PBEsol on rescaled r2SCAN geometries run on Ti2N in P42/mnm, P migration by the interstitial mechanism, at rest P takes a site of N and pushes that atom out (remark: not checked against measurements; the lowest interstitial has a host atom off its site, which may take a high barrier to reach; in the undisturbed crystal it would dissolve less, bind to vacancies more strongly and perhaps move faster; a lower path may have been missed; reaching this path from the most stable site may cost more) finished: Em along [001] (no ZPE) = 0.51 eV, migration energy Em along [001] including r2SCAN ZPE = 0.49 eV
PBEsol on rescaled r2SCAN geometries run on VSi2 in P6222, migration of the F interstitial (remark: not checked against measurements; reaching this path from the most stable site may cost more) finished: Em along [001] (no ZPE) = 0.45 eV, migration energy Em along [001] including r2SCAN ZPE = 0.43 eV